First-principles data

Crystal & Space group & Case & Functional & Remark & Surface energy [J/m2] \\
\hline
Fe2CoNi4 & I4/mmm & (110) surface, 3.5 Å film & MEAM (force field) & - & 2.00 \\
I$_5$In$_4$Tl (100) & #71 & d$_{slab}$ = 9.6 Å & HSE & - & 0.09 \\
MoW (010) & #38 & d$_{slab}$ = 4.4 Å & r²SCAN & - & 3.13 \\
CuAl5 & Pmmm & (110) surface, 9.0 Å film & LDA & doubtful: it includes the strain energy of another functional's geometry & 0.99 \\
Br$_2$Zn (110) & #122 & d$_{slab}$ = 10.2 Å & PET-OMAD-S (machine-learned potential) & - & 0.22 \\
Cl$_3$CuRb (100) & #140 & d$_{slab}$ = 10.5 Å & r²SCAN & - & 0.17 \\
GeHf$_2$ (101) & #140 & d$_{slab}$ = 4.1 Å & LDA & doubtful: it includes the strain energy of another functional's geometry & 2.34 \\
CoGe$_3$Pr (100) & #107 & d$_{slab}$ = 4.2 Å & PBEsol+SOC & doubtful & 1.24 \\
IrRhTa (10-10) & #194 & d$_{slab}$ = 3.8 Å & HSE & doubtful: it includes the strain energy of another functional's geometry & 2.43 \\
Bi$_2$MgO$_4$ (010) & #12 & d$_{slab}$ = 5.0 Å & r²SCAN & - & 1.05 \\
Ge$_3$Se$_4$ (010) & #12 & d$_{slab}$ = 7.4 Å & r2SCAN+SOC & doubtful: it includes the strain energy of another functional's geometry & 0.16 \\
AlTi$_2$Zn (110) & #123 & d$_{slab}$ = 3.9 Å & GGA-PBEsol & - & 1.87 \\
Cd$_2$CsKSb$_2$ (11-20) & #164 & d$_{slab}$ = 7.2 Å & HISS & doubtful: it includes the strain energy of another functional's geometry & 0.41 \\
CdMgTe$_4$Zn$_2$ (11-20) & #156 & d$_{slab}$ = 8.8 Å & r2SCAN+rVV10 & - & 0.35 \\
BaBiCdPSr (010) & #36 & d$_{slab}$ = 17.0 Å & rMS-RPBEl & doubtful: it includes the strain energy of another functional's geometry & 0.74 \\
SrMgAg5 & I-4m2 & (100) surface, 10.8 Å film & MACE-MPA-0 (machine-learned potential) & - & 0.73 \\